DFT results

HSE06 run on 4H-SiC, B-B pair (B(C)–B(Si)), 4H polytype, charge -1, spin 1/2, on the hexagonal site of Si and the quasi-cubic site of C, about Cs symmetry, nucleus: C with 1 B at 1.70 Å and 3 Si at 1.90 to 1.91 Å, 2.92 Å from the atom with the most spin, mean of 2 alike finished: A(¹³C) principal value (smallest in magnitude) = 8.01 MHz, principal ¹³C hyperfine coupling constant of intermediate magnitude = 8.70 MHz, ¹³C hyperfine tensor eigenvalue with the largest absolute value = 24.6 MHz, core spin-polarisation contribution to the ¹³C Fermi contact term = -5.24 MHz